Simulation summary

Compound; Symmetry; Case; Theory; Remark; Result
alpha-quartz SiO2; P3221; C-B pair (C(Si)–B(Si)), charge 0, spin 1/2, about C1 symmetry, nucleus: Si with 4 O at 1.60 to 1.66 Å, 1.66 Å from the atom with the most spin; r²SCAN on HSE06 geometries; -; net spin on the atom (in its Voronoi cell) -0.003 electrons
baddeleyite-type HfO2; -; N-N pair (N(O)–N(O)), charge +1, spin 1/2, on the O site with 3 Hf at a mean 2.08 Å and the O site with 3 Hf at a mean 2.08 Å, about C1 symmetry, nucleus: Hf with 6 O at 2.04 to 2.26 Å and 1 N at 2.19 Å, 3.04 Å from the atom with the most spin; PBEsol on HSE06 geometries; -; net spin on the atom (in its Voronoi cell) 0.039 electrons
β-Si3N4; -; interstitial Fe, charge +2, spin 2, about Ci symmetry, nucleus: Si with 4 N at 1.72 to 1.78 Å, 3.47 Å from the atom with the most spin, mean of 2 alike, the 2nd highest in isotropic coupling's size of 3 such; r²SCAN on HSE06 geometries; -; net spin on the atom (in its Voronoi cell) 0.002 electrons
diamond-cubic Ge; Fd-3m; vacancy of Ge, at the measured lattice, charge -1, spin 1/2, about Cs symmetry, nucleus: Ge with 4 Ge at 2.45 to 2.47 Å, 4.2 Å from the atom with the most spin, mean of 2 alike; HSE06; "probably depends on the cell's size; sensitive to the k-mesh"; "net spin on the atom (in its Voronoi cell) 0.036 electrons; net s spin on the atom (in its PAW sphere) 0.002 electrons; net p spin on the atom (in its PAW sphere) 0.021 electrons; net d spin on the atom (in its PAW sphere) 0.001 electrons"
diamond cubic Si; Fd-3m; Ga on Si's site next to a vacancy of Si, charge 0, spin 1/2, about Cs symmetry, nucleus: Si with 4 Si at 2.35 to 2.37 Å, 5.95 Å from the atom with the most spin, mean of 2 alike; HSE06; -; "net spin on the atom (in its Voronoi cell) 0.023 electrons; net s spin on the atom (in its PAW sphere) 0.002 electrons; net p spin on the atom (in its PAW sphere) 0.009 electrons"
ZnGaInO4; P2/m; F-F pair (F(i)–F(i)), Ga and Zn ordered in rows, charge -1, spin 1/2, about Cs symmetry, nucleus: F with 1 Ga at 1.89 Å and 1 Zn at 1.99 Å, part of the defect, 2.61 Å from the atom with the most spin, mean of 2 alike; PBEsol on HSE06 geometries; this charge is never the stable one; net spin on the atom (in its Voronoi cell) 0.005 electrons
sinoite (Si2N2O); -; Al substituting for Si, charge +1, spin 1, about C1 symmetry, nucleus: Si with 1 O at 1.60 Å and 3 N at 1.70 to 1.77 Å, 1.77 Å from the atom with the most spin; PBEsol on HSE06 geometries; -; net spin on the atom (in its Voronoi cell) 0.000 electrons
GaP; -; interstitial H, charge 0, spin 1/2, about C3v symmetry, nucleus: Ga with 4 P at 2.36 Å, 3.87 Å from the atom with the most spin, mean of 3 alike; HSE06; this charge is never the stable one; "net spin on the atom (in its Voronoi cell) 0.015 electrons; net s spin on the atom (in its PAW sphere) 0.004 electrons; net p spin on the atom (in its PAW sphere) 0.007 electrons; net d spin on the atom (in its PAW sphere) 0.003 electrons"